Computed values

amorphous In-Zn-O with In:Zn = 2:1, In atom (bonded to 5 O; 3.40 Å from the defect) at interstitial H (charge +1; as a hydroxyl; nearest metals In at 2.7 Å, In at 2.8 Å, Zn at 2.8 Å, In at 2.9 Å and In at 3.1 Å)
functional: LAK on r2SCAN geometries
remark: such values missed their lab check, which had only other elements; a learned potential made the glass
quadrupole coupling C_Q of ¹¹⁵In: 274 MHz

amorphous In-Ga-Zn oxide (In:Ga:Zn = 4:1:1), In atom (bonded to 5 O and 1 H; to 6 O without the defect; 1.89 Å from the defect) at an O vacancy with one H 4.1 Å away (charge -1; as H on metal; the missing O was bonded to 3 In and 1 Ga; the metals nearest to the vacant site are In at 1.6 Å, In at 1.7 Å, In at 2.5 Å, In at 3.3 Å and In at 3.4 Å)
functional: LAK on r2SCAN geometries
remark: such values missed their lab check, which had only other elements; a learned potential made the glass; it may ionize in a larger cell; metals trap two of the electrons, and in HSE06 such forms are almost never as stable as charge +1
quadrupole coupling C_Q of ¹¹⁵In: 122 MHz